clean W(110) compared with amorphous SiO2 with an OH density of 4.1 nm⁻², initial uptake of (cyclopentadienyl)tris(dimethylamido)hafnium after the inhibitor butanoic acid (100 Pa; a full layer wherever it stays), precursor pressure of 10 Pa | transition-state theory on rev-vdW-DF2//r2SCAN+rVV10 (no better than guessing on published processes) (remark: this method missed its lab check on sticking probabilities; first steps on ideal surfaces, not a film's selectivity; one patch of a glass that a learned potential made; the slab has a lower form; this approach missed its lab check on selectivity; uptake on SiO2 is rough; uptake on W(110) is rough) | log10 of the relative uptake rate on W(110) versus SiO2 at 150 °C: 5.7 | log10 of the relative uptake rate on W(110) versus SiO2 at 250 °C: 4.2 | log10 of the relative uptake rate on W(110) versus SiO2 at 350 °C: 3.2